Calculated properties

crystal	space group	method	Re εr at 633 nm wavelength	imaginary part of the relative permittivity at 633 nm
Pd4CuAg3	I4/mmm	r²SCAN	-7.6	15
Ba3Rh6PtB2	R-3m	r²SCAN	-1.6	14
Pd3Ga7	Im-3m	r²SCAN	-11	29
HfCuSi	Pnma	r²SCAN	7.8	19
ThBe13	Fm-3c	r²SCAN	4.8	17
Sc2Ti3Zn2	R3m	r²SCAN	1.3	21
Mg2Cu3Ga4	Fmmm	r²SCAN	-23	37
MgPd4Ag3	I4/mmm	r²SCAN	-6.2	17
UCuP2	I4/mmm	r²SCAN	7.0	22
La2Rh5InSi2	P4/mbm	r²SCAN	3.6	19
MoFeP2	P63/mmc	r²SCAN	8.9	16
LaHfB4	P6/mmm	r²SCAN	9.0	20
Mg2Rh5AlSi2	P4/mbm	r²SCAN	-1.4	15
YZrPd2	P4/mmm	r²SCAN	-5.2	13
CaMg2Au4In	R-3m	r²SCAN	-13	19
PdAu2Bi	F-43m	r²SCAN	-0.31	34
Zr2TaAu	Pmmm	r²SCAN	-5.3	25
Sr3Au4Sn4	Immm	r²SCAN	-6.1	12
Fe3Co	I4/mmm	r²SCAN	-2.6	21
La2AgO2	I4/mmm	r²SCAN	5.7	3.8
Ba2SnGeN	P21/m	r²SCAN+rVV10	7.6	9.3
Ag3F4	I4/mmm	r²SCAN	0.90	0.18
Zr2WZn	P4/mmm	r²SCAN	4.4	16
CaMgAuGa	C2/m	r²SCAN	-7.6	15